GaPtV4 (space group Cmc2_1, no. 36) | r2SCAN | optical absorption per unit volume of a small spherical particle in water between 400 and 700 nm 9.6 μm²/μm³ | optical absorption per unit volume of a small spherical particle in water between 700 and 1350 nm 3.5 μm²/μm³
BrCl3I2Rb6 (space group C2/m, no. 12) | r²SCAN+rVV10 | me* 0.40 m_e